Simulation summary

With r2SCAN+rVV10, we obtain for a Cl atom (in BCl2; bonded to B, and to Ni of the surface) of reacted BCl3 (split into BCl2 (on Ni and Si) and Cl (on Si)) on clean NiSi(010) surface (indexed in Pnma with b as the shortest axis) (coverage 0.89 per nm²) (remark: the thin slab distorts; the surface is metastable, as it has a lower form; other products may be lower) a chlorine–boron bond length of 1.90 Å, an adsorbate–surface Cl–Ni bond length of 2.40 Å and a vertical position with respect to the top non-H surface atom prior to adsorption of 2.2 Å. Calculations on a Cl atom (bonded to B; accepting an H bond from N; one of 3 alike) of intact adsorbed BCl3 on β-Si3N4 (0001) facet functionalized with NH2 at 6.0/nm² and NH at 6.0/nm² (coverage 0.67 per nm²) with r2SCAN+rVV10 yield a chlorine–boron bond length of 1.86 Å, a H-to-acceptor distance in the hydrogen bond received from nitrogen of 2.54 Å and a vertical position with respect to the top non-H surface atom prior to adsorption of 2.1 Å. Calculations on a Cl atom (in BCl2; bonded to B) of the adsorbed product of the step BCl3 → BCl2* + Cl* on bare Ir(111) (coverage 0.98 per nm²) with r2SCAN+rVV10 (remark: the product may have lower forms) yield a chlorine–boron bond length of 1.79 Å and a vertical position with respect to the top non-H surface atom prior to adsorption of 3.0 Å. With r2SCAN+rVV10, we obtain for a Cl atom (bonded to B) of intact adsorbed BCl3 on bare Al(111) (coverage 0.91 per nm²) a chlorine–boron bond length of 1.80 Å and a vertical position with respect to the top non-H surface atom prior to adsorption of 3.6 Å. Calculations on a Cl atom (bonded to B, and to Cu of the surface) of intact adsorbed BCl2 on bare Cu(111) (coverage 1.14 per nm²) with r2SCAN+rVV10 yield a chlorine–boron bond length of 1.81 Å, an adsorbate–surface Cl–Cu bond length of 2.72 Å and a vertical position with respect to the top non-H surface atom prior to adsorption of 2.7 Å. Calculations on a Cl atom (in BClH2N; bonded to B) of the adsorbed product of the step O-BCl2* + NH3 → O-BCl(NH2)* + HCl (earlier: BCl3 binds at O-H and loses Cl as HCl) on α-cristobalite SiO2(101) surface with 4.9 single silanol groups per nm² (coverage 0.61 per nm²) with r2SCAN+rVV10 (remark: the product may have lower forms) yield a chlorine–boron bond length of 1.79 Å and a vertical position with respect to the top non-H surface atom prior to adsorption of 1.5 Å. With r2SCAN+rVV10, we obtain for a Cl atom (bonded to B; one of 3 alike) of intact adsorbed BCl3 on clean Si(100)-p(2×2) surface with asymmetric dimers (coverage 0.85 per nm²) (remark: at best metastable, as a reacted form is lower) a chlorine–boron bond length of 1.84 Å and a vertical position with respect to the top non-H surface atom prior to adsorption of 2.4 Å.